{"compound": "U4PSe3", "space_group": "P2/m", "method": "r²SCAN", "electrons per atom (filled shells, U 6d)": 2.5, "electrons per atom (filled shells, U 5f)": 3.1, "band centre from the Fermi level (filled shells, U 5f) [eV]": -0.78, "electrons per atom (filled shells, P 3p)": 3.5, "band centre from the Fermi level (filled shells, P 3p) [eV]": -3.24, "electrons per atom (filled shells, Se 4p)": 4.2}
{"compound": "Sc4Rh2AuIn", "space_group": "R-3m", "method": "r²SCAN", "electrons per atom (filled shells, In 5s)": 1.2, "band centre from the Fermi level (filled shells, In 5s) [eV]": -6.30, "electrons per atom (filled shells, In 5p)": 2.7, "band centre from the Fermi level (filled shells, In 5p) [eV]": -2.50}
{"compound": "LaY3Sb4", "space_group": "Cmmm", "method": "r2SCAN+rVV10", "electrons per atom (filled shells, Sb 5p)": 3.9, "band centre from the Fermi level (filled shells, Sb 5p) [eV]": -2.09}
{"compound": "sodium zinc arsenate", "space_group": "P63", "method": "r²SCAN", "electrons per atom (filled shells, O 2p)": 5.1, "band centre from the valence band top (filled shells, O 2p) [eV]": -2.16}
{"compound": "LiZrPt", "space_group": "Cmcm", "method": "r²SCAN", "electrons per atom (filled shells, Zr 4d)": 3.0, "band centre from the Fermi level (filled shells, Zr 4d) [eV]": -2.47, "electrons per atom (filled shells, Pt 5d)": 8.9, "band centre from the Fermi level (filled shells, Pt 5d) [eV]": -4.02}
{"compound": "La4NiAl3O12", "space_group": "I4/mmm", "method": "r2SCAN+U", "electrons per atom (filled shells, Al 3p)": 0.6, "band centre from the valence band top (filled shells, Al 3p) [eV]": -4.58, "electrons per atom (filled shells, O 2p)": 5.0, "band centre from the valence band top (filled shells, O 2p) [eV]": -2.80}
{"compound": "Y3GaS6", "space_group": "Cmc21", "method": "r²SCAN", "electrons per atom (filled shells, Y 4d)": 1.7, "electrons per atom (filled shells, Ga 4s)": 0.9, "band centre from the valence band top (filled shells, Ga 4s) [eV]": -7.56, "electrons per atom (filled shells, Ga 4p)": 1.7, "electrons per atom (filled shells, S 3p)": 4.7, "band centre from the valence band top (filled shells, S 3p) [eV]": -1.99}
{"compound": "K4Cu3(HAsO4)2(AsO4)2", "space_group": "P21/c", "method": "r2SCAN+U", "electrons per atom (filled shells, As 4s)": 0.5, "band centre from the valence band top (filled shells, As 4s) [eV]": -8.48, "electrons per atom (filled shells, As 4p)": 1.2, "band centre from the valence band top (filled shells, As 4p) [eV]": -4.61, "electrons per atom (filled shells, O 2p)": 5.0, "band centre from the valence band top (filled shells, O 2p) [eV]": -2.45}
{"compound": "Sc3In3TiS8", "space_group": "R-3m", "method": "r²SCAN", "electrons per atom (filled shells, S 3p)": 4.7, "band centre from the Fermi level (filled shells, S 3p) [eV]": -3.57}
{"compound": "Ti2TaNi9", "space_group": "P4/mmm", "method": "r²SCAN", "electrons per atom (filled shells, Ti 3d)": 2.9, "band centre from the Fermi level (filled shells, Ti 3d) [eV]": -3.47, "electrons per atom (filled shells, Ta 5d)": 4.1, "band centre from the Fermi level (filled shells, Ta 5d) [eV]": -4.27, "electrons per atom (filled shells, Ni 3d)": 8.8, "band centre from the Fermi level (filled shells, Ni 3d) [eV]": -2.96}
{"compound": "BaGaSn", "space_group": "P3m1", "method": "r²SCAN", "electrons per atom (filled shells, Sn 5s)": 1.4, "band centre from the Fermi level (filled shells, Sn 5s) [eV]": -7.59, "electrons per atom (filled shells, Sn 5p)": 3.2, "band centre from the Fermi level (filled shells, Sn 5p) [eV]": -2.45}
{"compound": "Fe2NiGa", "space_group": "I4/mmm", "method": "r²SCAN", "electrons per atom (filled shells, Fe 3d)": 6.7, "band centre from the Fermi level (filled shells, Fe 3d) [eV]": -2.76, "electrons per atom (filled shells, Ni 3d)": 8.9, "band centre from the Fermi level (filled shells, Ni 3d) [eV]": -2.03, "electrons per atom (filled shells, Ga 4s)": 1.3, "band centre from the Fermi level (filled shells, Ga 4s) [eV]": -7.59}
{"compound": "Tl3In3SnBr8", "space_group": "R-3m", "method": "r2SCAN+rVV10", "electrons per atom (filled shells, Tl 6s)": 2.0, "band centre from the valence band top (filled shells, Tl 6s) [eV]": -4.43, "electrons per atom (filled shells, Tl 6p)": 0.8, "electrons per atom (filled shells, In 5s)": 1.9, "band centre from the valence band top (filled shells, In 5s) [eV]": -2.67, "electrons per atom (filled shells, In 5p)": 0.8}
{"compound": "La2Pt4AuP3", "space_group": "P-4m2", "method": "r²SCAN", "electrons per atom (filled shells, La 5d)": 2.1, "band centre from the Fermi level (filled shells, La 5d) [eV]": -3.27, "electrons per atom (filled shells, La 4f)": 0.2, "band centre from the Fermi level (filled shells, La 4f) [eV]": -2.28, "electrons per atom (filled shells, Pt 5d)": 8.8, "band centre from the Fermi level (filled shells, Pt 5d) [eV]": -3.85}
{"compound": "RhIr3", "space_group": "Cmmm", "method": "r²SCAN", "electrons per atom (filled shells, Rh 4d)": 8.1, "band centre from the Fermi level (filled shells, Rh 4d) [eV]": -3.45, "electrons per atom (filled shells, Ir 5d)": 7.8, "band centre from the Fermi level (filled shells, Ir 5d) [eV]": -3.88}
{"compound": "ZrMnRuRh", "space_group": "F-43m", "method": "r²SCAN", "electrons per atom (filled shells, Rh 4d)": 8.4, "band centre from the Fermi level (filled shells, Rh 4d) [eV]": -2.82}
{"compound": "Mg3ZrNi8", "space_group": "P3m1", "method": "r²SCAN", "electrons per atom (filled shells, Zr 4d)": 3.4, "band centre from the Fermi level (filled shells, Zr 4d) [eV]": -2.64, "electrons per atom (filled shells, Ni 3d)": 8.9, "band centre from the Fermi level (filled shells, Ni 3d) [eV]": -1.93}
{"compound": "verbeekite (palladium diselenide)", "method": "r²SCAN", "electrons per atom (filled shells, Pd 4d)": 9.0, "band centre from the valence band top (filled shells, Pd 4d) [eV]": -2.87, "electrons per atom (filled shells, Se 4p)": 4.2, "band centre from the valence band top (filled shells, Se 4p) [eV]": -3.59}
{"compound": "Mg5NiPt4", "space_group": "P4/mmm", "method": "r²SCAN", "electrons per atom (filled shells, Ni 3d)": 9.1, "band centre from the Fermi level (filled shells, Ni 3d) [eV]": -1.55, "electrons per atom (filled shells, Pt 5d)": 9.4, "band centre from the Fermi level (filled shells, Pt 5d) [eV]": -3.33}
{"compound": "La7Ga3N2", "space_group": "Cmmm", "method": "r²SCAN", "electrons per atom (filled shells, Ga 4p)": 2.1, "band centre from the Fermi level (filled shells, Ga 4p) [eV]": -1.14, "electrons per atom (filled shells, N 2p)": 3.8, "band centre from the Fermi level (filled shells, N 2p) [eV]": -3.17}
{"compound": "La2PdAg", "space_group": "P21/m", "method": "r²SCAN", "electrons per atom (filled shells, Ag 4d)": 9.7, "band centre from the Fermi level (filled shells, Ag 4d) [eV]": -5.30}
{"compound": "La2CoZnSb", "space_group": "P4/mmm", "method": "r2SCAN+rVV10", "electrons per atom (filled shells, La 5d)": 2.3, "band centre from the Fermi level (filled shells, La 5d) [eV]": -2.35, "electrons per atom (filled shells, La 4f)": 0.3, "band centre from the Fermi level (filled shells, La 4f) [eV]": -1.35, "electrons per atom (filled shells, Co 3d)": 8.0, "band centre from the Fermi level (filled shells, Co 3d) [eV]": -1.77}
{"compound": "CaMnO3", "space_group": "I4/mmm", "method": "r2SCAN+U", "electrons per atom (filled shells, Mn 3d)": 4.8, "band centre from the valence band top (filled shells, Mn 3d) [eV]": -4.26, "electrons per atom (filled shells, O 2p)": 5.1, "band centre from the valence band top (filled shells, O 2p) [eV]": -2.61}
{"compound": "USCl3", "space_group": "Imma", "method": "r2SCAN+rVV10", "electrons per atom (filled shells, U 6d)": 2.5, "electrons per atom (filled shells, U 5f)": 2.8, "band centre from the valence band top (filled shells, U 5f) [eV]": -0.97, "electrons per atom (filled shells, S 3p)": 4.2, "band centre from the valence band top (filled shells, S 3p) [eV]": -1.41, "electrons per atom (filled shells, Cl 3p)": 5.2}
{"compound": "SrO", "space_group": "P63/mmc", "method": "r²SCAN", "electrons per atom (filled shells, O 2p)": 5.4, "band centre from the valence band top (filled shells, O 2p) [eV]": -0.92}
{"compound": "C14H12O4", "space_group": "P-1", "method": "r2SCAN+rVV10", "electrons per atom (filled shells, C 2p)": 2.7, "band centre from the valence band top (filled shells, C 2p) [eV]": -4.94, "electrons per atom (filled shells, H 1s)": 0.6, "band centre from the valence band top (filled shells, H 1s) [eV]": -6.16, "electrons per atom (filled shells, O 2p)": 4.6, "band centre from the valence band top (filled shells, O 2p) [eV]": -4.88}
{"compound": "Ni3InGa2", "space_group": "P6/mmm", "method": "r²SCAN", "electrons per atom (filled shells, Ni 3d)": 8.9, "band centre from the Fermi level (filled shells, Ni 3d) [eV]": -2.11, "electrons per atom (filled shells, In 5s)": 1.3, "band centre from the Fermi level (filled shells, In 5s) [eV]": -5.62, "electrons per atom (filled shells, In 5p)": 1.9, "band centre from the Fermi level (filled shells, In 5p) [eV]": -3.53}
{"compound": "Sc4P3", "space_group": "R-3m", "method": "r²SCAN", "electrons per atom (filled shells, Sc 3d)": 1.8, "band centre from the Fermi level (filled shells, Sc 3d) [eV]": -2.49, "electrons per atom (filled shells, P 3p)": 4.1, "band centre from the Fermi level (filled shells, P 3p) [eV]": -3.22}
{"compound": "SrLa2MgRu", "space_group": "P4/mmm", "method": "r²SCAN", "electrons per atom (filled shells, La 5d)": 2.4, "band centre from the Fermi level (filled shells, La 5d) [eV]": -1.58, "electrons per atom (filled shells, La 4f)": 0.2, "band centre from the Fermi level (filled shells, La 4f) [eV]": -1.41, "electrons per atom (filled shells, Ru 4d)": 7.5, "band centre from the Fermi level (filled shells, Ru 4d) [eV]": -2.14}
{"compound": "NiRhGa2", "space_group": "P4/mmm", "method": "r²SCAN", "electrons per atom (filled shells, Ni 3d)": 8.9, "band centre from the Fermi level (filled shells, Ni 3d) [eV]": -2.22, "electrons per atom (filled shells, Rh 4d)": 8.4, "band centre from the Fermi level (filled shells, Rh 4d) [eV]": -3.26, "electrons per atom (filled shells, Ga 4s)": 1.0, "band centre from the Fermi level (filled shells, Ga 4s) [eV]": -8.16}
{"compound": "C10H8B2N4F4", "space_group": "C2/m", "method": "r2SCAN+rVV10", "electrons per atom (filled shells, C 2p)": 2.7, "band centre from the valence band top (filled shells, C 2p) [eV]": -5.21, "electrons per atom (filled shells, H 1s)": 0.7, "band centre from the valence band top (filled shells, H 1s) [eV]": -6.65, "electrons per atom (filled shells, B 2p)": 1.1, "band centre from the valence band top (filled shells, B 2p) [eV]": -7.31}
{"compound": "La4SiTeSe2", "space_group": "P2/m", "method": "r2SCAN+rVV10", "electrons per atom (filled shells, Te 5s)": 1.5, "band centre from the Fermi level (filled shells, Te 5s) [eV]": -12.03, "electrons per atom (filled shells, Te 5p)": 4.3, "band centre from the Fermi level (filled shells, Te 5p) [eV]": -3.74, "electrons per atom (filled shells, Se 4p)": 4.5, "band centre from the Fermi level (filled shells, Se 4p) [eV]": -4.10}